isolated Fe⁰–Y⁰ atom pair, lowest-energy electronic solution found, vs. two non-interacting atoms | scalar-relativistic LDA (remark: not checked against measurements) | interaction energy ΔE_int at 0.25 Å 10334.6 eV | interaction energy ΔE_int at 0.3 Å 6822.0 eV | interaction energy ΔE_int at 0.35 Å 4522.2 eV | interaction energy ΔE_int at 0.4 Å 3129.5 eV | interaction energy ΔE_int at 0.45 Å 2245.3 eV | interaction energy ΔE_int at 0.5 Å 1639.6 eV
an isolated pair of neutral O and Mg atoms, lowest electronic state found, relative to the separate atoms | scalar-relativistic ωB97M-V (remark: not checked against measurements) | interaction energy ΔE_int at 0.7 Å 88.51 eV | interaction energy ΔE_int at 0.8 Å 57.42 eV | interaction energy ΔE_int at 0.9 Å 38.54 eV | interaction energy ΔE_int at 1 Å 24.85 eV | interaction energy ΔE_int at 1.1 Å 14.47 eV | interaction energy ΔE_int at 1.2 Å 7.505 eV
isolated H⁰–Cl⁰ atom pair, lowest-energy electronic solution found, vs. two non-interacting atoms | scalar-relativistic ωB97M-V (remark: not checked against measurements) | interaction energy ΔE_int at 0.05 Å 3523.4 eV | interaction energy ΔE_int at 0.07 Å 2260.3 eV | interaction energy ΔE_int at 0.1 Å 1354.0 eV | interaction energy ΔE_int at 0.125 Å 955.1 eV | interaction energy ΔE_int at 0.15 Å 706.1 eV | interaction energy ΔE_int at 0.2 Å 427.6 eV
isolated H⁰–Mo⁰ atom pair, lowest-energy electronic solution found, vs. two non-interacting atoms | scalar-relativistic Hartree-Fock (remark: not checked against measurements) | interaction energy ΔE_int at 0.6 Å 64.75 eV | interaction energy ΔE_int at 0.7 Å 38.23 eV | interaction energy ΔE_int at 0.8 Å 23.19 eV | interaction energy ΔE_int at 0.9 Å 14.22 eV | interaction energy ΔE_int at 1 Å 8.601 eV | interaction energy ΔE_int at 1.1 Å 4.957 eV